Simulation summary

product complex (PC) for the ligand exchange RuO(CH₃)₂F₂(g) + Al(CH₃)₃(g) → RuO(CH₃)₃F(g) + Al(CH₃)₂F(g), 2S+1 = 1 by ωB97X-D3(BJ) => d(Ru–F) for the bond broken by the reaction 2.42 angstrom, Mayer bond order of the Ru–F bond broken in the reaction 0.21, d(Al–C) for the bond broken by the reaction 3.38 angstrom, Mayer bond order of the Al–C bond broken in the reaction 0.00, d(Ru–C) for the bond formed by the reaction 2.06 angstrom, MBO(Ru–C) for the bond formed during the reaction 1.02
the reaction CH2CC(O)O* → CHCC(O)O* + H* on Ir(100) by RPBE//rev-vdW-DF2 (remark: not checked against measurements) => reaction energy relative to isolated adsorbed species, without coadsorbate interactions -0.15 eV
TaN (P-6m2), interstitial Pt by RPBE on r²SCAN geometries (remark: not checked against measurements; it pushes an atom of N off its site) => solution energy of Pt relative to bulk Pt 11.27 eV
reaction Al(CH3CH(CH2)CH3)3* → Al(CH3CH(CH2)CH3)2* + CH3CH(CH2)CH3* on Al-terminated RuAl(100) precovered with 1.9 Me-amd per nm², 1.61 nm² cell, Me-amd: N,N'-dimethylacetamidinate by harmonic transition-state theory on rev-vdW-DF2 (remark: this method missed its lab check on clean surfaces' barriers; the barrier may be far too high, as the path may not begin at the reactant's lowest pose; the saddle has no imaginary mode on a rigid slab; may be too fast, as any rise to the separated fragments isn't counted) => log10(k1/s⁻¹), forward step, T = 200 °C 7.3, log10(k1/s⁻¹), forward step, T = 300 °C 8.4, log10(k1/s⁻¹), forward step, T = 400 °C 9.2
hydroxylated α-cristobalite SiO₂(101) with 4.9 single silanols per nm², reaction O-Cu(hfac)* + N2H4 → O-Cu(NHNH2)* + Hhfac (co-reactant's ligand exchange; following O-H* + Cu(hfac)2 → O-Cu(hfac)* + Hhfac; the grafted Cu is bonded to one O of the surface), 1.63 nm² surface cell by transition-state theory on rev-vdW-DF2//r²SCAN+rVV10 (remark: r2SCAN+rVV10 missed its lab check on barriers; the products lie above the transition state) => common logarithm of the barrier-crossing frequency per free site, in s⁻¹, from the gas at 1 Torr and 300 °C 3.3, common logarithm of the barrier-crossing frequency per free site, in s⁻¹, from the gas at 1 Torr and 400 °C 3.1, base-10 logarithm of the rate constant (s⁻¹) at 100 °C, with the adsorbed state as the initial state -1.4, base-10 logarithm of the rate constant (s⁻¹) at 200 °C, with the adsorbed state as the initial state 1.7, base-10 logarithm of the rate constant (s⁻¹) at 300 °C, with the adsorbed state as the initial state 3.8, base-10 logarithm of the rate constant (s⁻¹) at 400 °C, with the adsorbed state as the initial state 5.2
Ir_Ta in TaSi₂(10-12) (Si-terminated, site depth 4.2 Å) by rev-vdW-DF2 => perpendicular height of iridium measured from the outermost atoms of the clean surface -4.21 angstrom, off-center displacement of Ir 0.10 angstrom, shortest Ir–Si distance 2.57 angstrom, QTAIM charge of Ir -1.10 e, maximum host-atom displacement 0.17 angstrom
ZnMgSe₂ (P-4m2), Ga incorporated on the Mg sublattice, ordered phase of the alloy by DD-RSH-CAM => nearest-neighbor Ga-Se distance (charge state -1) 2.58 angstrom, off-centre displacement of the Ga atom at charge -1 1.56 angstrom
silicon-rich hydrogenated amorphous silicon nitride (SiN:H) with 13% H (modelled as Si52N56H16), reaction Si-N + HCl → Si-Cl + H-N of one molecule with one Si-N bond, mean over 3 typical bonds by r²SCAN on r²SCAN+rVV10 geometries (remark: barely checked against measurements; the glass is a bond-switching model; probably about 0.2 eV too low, to judge by coupled cluster on molecules; many such bonds gave no path; at some sites the attacked bond doesn't fully break; at some sites a higher saddle may lie on the way) => TS energy (relative to the isolated molecule and bare glass) 2.14 eV, activation barrier ΔE‡ referenced to the molecule's most stable precursor state at the bond 1.58 eV
layered hexagonal GaN co-doped with 4.17 cat% Ca and 4.17 cat% Sn, held flat, unstressed, disorder represented by a single Ga₄₄Ca₂Sn₂N₄₈ quasirandom cell by LDA (remark: the same calculation in HSE06 missed its lab check) => calculated Eg (counting any defect levels) 1.4 eV
Co (P6₃/mmc), brittle cleavage along a (0001) sheet of Ta solutes occupying Co lattice sites, Γ_Ta = 4.78 nm⁻² (1 per 4 primitive 2D cells), cell charge q = 0, cleaved between atomic planes spaced by 1.98 Å by PBEsol (remark: not checked against measurements) => change in unrelaxed cleavage energy per Ta atom with respect to the pristine crystal 0.09 eV, theoretical cohesive strength for rigid-block separation 35.8 GPa, relative change in maximum cleavage stress compared with the pristine crystal -1.3 %
bare Rh(111), ordered monolayer of the alcohol C18H38O (R-OH → RO* + ½ H2, R = octadecyl), 5.36 molecules per nm², 1 per cell by BEEF-vdW on rev-vdW-DF2 geometries (remark: this kind of calculation missed its lab check; such changes were mostly too negative) => work function change upon coating -1.46 eV
2 added H at a regular Ge-Ge bond near the GeO₂/Ge(001) interface, distance from interface 1 into the Ge: 1.1 Å by HSE06 (remark: one site in one model; one charge is only metastable; the passivant doesn't stay bonded at the defect; its depth differs with its charge; this method missed its lab check) => thermodynamic transition level ε(+1/0) relative to the Ge valence band maximum -0.04 eV
reaction Al(CH3)2(Cp)* → Al(CH3)2* + (Cp)* on Al/Cu-terminated η2-CuAl(001) (axes b < c < a) by RPBE//rev-vdW-DF2 => transition-state energy relative to the adsorbed reactant 0.26 eV, transition-state energy relative to the gas-phase reactant 0.01 eV
α-In₂Se₃-type AlGaTe₃ monolayer ordered Te-Al-Te-Ga-Te upward, relaxed from a polar starting structure with the fourfold-coordinated metal at the bottom and the sixfold-coordinated one on top by LDA (remark: not checked against measurements; the polar form is unstable; another form is lower than the polar one) => lattice constant 4.042 angstrom
lanthanum and hydrogen co-doped monoclinic ZrO₂ (P21/c) with cation-site and anion-site dopant fractions of 3.12% and 1.56% respectively, unstressed, disorder represented by a single Zr₃₁LaO₆₃H quasirandom cell by PBEsol (remark: not checked against measurements) => shortest lattice parameter of the pseudocubic cell 5.146 angstrom, middle pseudocubic lattice parameter 5.222 angstrom, maximum pseudocubic lattice parameter 5.305 angstrom
amorphous Ga-Zn oxide (Ga:Zn = 5:1), Ga atom (with a share of the trapped electrons; neighbours O at 1.95, 1.97, 2.09 and 2.24 Å; nearest metal Zn at 2.34 Å; 3.68 Å from the defect) at interstitial H (charge -1; as a hydroxyl; nearest metals Zn at 2.5 Å, Ga at 2.5 Å, Zn at 2.6 Å, Ga at 2.8 Å and Ga at 3.0 Å) by r2SCAN (remark: such values missed their lab check; a learned potential made the glass; metals trap two of the electrons) => ⁷¹Ga quadrupolar coupling constant C_Q -28.7 MHz, electric field gradient asymmetry parameter 0.28
amorphous InGaZnO4 with 6.9 OH per nm², band of the Ga-O stretch of O bonded to Ga and Mo (mixed with the symmetric Mo-O stretch of O bonded to Ga and Mo; the lower in wavenumber of 2 such; one mode per cell) at the reacting site after the step O-H* + O-MoO2Cl* → (O)2MoO2* + HCl (earlier: MoO2Cl2 binds at O-H and loses Cl as HCl), 1.2 nm² cell by PBEsol (remark: not checked against measurements; one small patch, and a learned potential made the glass; the product may have lower forms; rough, from few k-points) => in-plane IR intensity per cell (x + y) 75 km/mol
amorphous In-Zn mixed oxide with a molar In-to-Zn ratio of 1:2, O atom (bonded to 4 Zn; 3.61 Å from the defect) at interstitial H (charge -1; as H on metal; nearest metals Zn at 1.7 Å, Zn at 2.0 Å, In at 2.0 Å, In at 2.8 Å and Zn at 3.3 Å) by LAK on r²SCAN geometries (remark: such values missed their lab check; a learned potential made the glass; it may ionize in a larger cell; usually not the lowest form at this charge) => ¹⁷O NMR quadrupolar coupling parameter C_Q 2.74 MHz
interstitial C near the interface of SiO2 on the polar faces of 4H-SiC (model 3), 0.6 Å into the amorphous SiO2 from interface 2, the C face, (000-1), of 4H-SiC against SiO2, bonded to 1 C + 1 O at charge +2, bonded to 1 C + 1 H + 1 O + 1 Si at charge -2 by HISS (remark: one site in one model; includes a wider rearrangement of the stack; the same calculation in HSE06 missed its lab check) => thermodynamic transition level ε(+2/0) relative to the 4H-SiC valence band maximum 0.83 eV
antipolar orthorhombic (Pbca) Hf0.5Zr0.5O2 with Ca on 3.12% of the cation sites and Ta on 6.25% of the cation sites, stress-free, one quasi-random Zr15Hf14Ta2CaO64 cell by r²SCAN+rVV10 => cell volume per cation 33.25 Å³
Ru substituting for Si at the coincidence interface of C54 TiSi₂(001) with bcc Ta(110), 1.18 nm²/solute atom, surface cells 6:15, twist θ = 10.7°, ε(Ta) = 1.6% and 0.2%, a < b < c by PBEsol (remark: the same calculation in r2SCAN missed its lab check; an idealized interface, with no sites tried inside the Ta; the conductor would break within itself first) => Rice-Wang change in cleavage work per impurity atom (negative when embrittling), impurity left on the TiSi₂ side of the cleaved interface 0.26 eV
ZrSiO₄ (I4₁/amd), Ru incorporated on the Si sublattice by DD-RSH-CAM (remark: less sure for a partly filled d or f shell) => (2+/+) double donor level above the valence band 2.01 eV, (2+/+) double donor level below the conduction band 5.99 eV, (+/0) donor level above the valence band 3.10 eV, (+/0) donor level below the conduction band 4.89 eV, (0/-) acceptor level above the valence band 4.43 eV, (0/-) acceptor level below the conduction band 3.57 eV
O-precovered Mo(110) (0.5 ML, 3-fold hollows, 2×1 overlayer), reaction MoO2Cl2 → MoO2Cl* + Cl* (dissociative adsorption), 1.12 nm² surface cell by r²SCAN+rVV10 (remark: this method missed its lab check on barriers; a lower path may exist; its electronic state is in doubt; other bonds change too; the path was followed in a higher electronic state) => transition state energy with respect to the isolated reactants -2.30 eV, reverse barrier height Eb,rev 0.46 eV
B interstitial embedded within the layer of free-standing monolayer InSe by HSE06 (remark: the same atoms are lower as another defect; such sites, shapes and spins missed their lab check) => μ_spin, net, at charge 0 1 Bohr magnetons, B–Se bond length to the nearest neighbor (q = 0) 2.01 angstrom, Bader charge of B for the defect in charge state 0 -0.23 e, μ_spin, net, at charge -1 0.0 Bohr magnetons, B–Se bond length to the nearest neighbor (q = -1) 2.07 angstrom, Bader charge of B for the defect in charge state -1 -0.37 e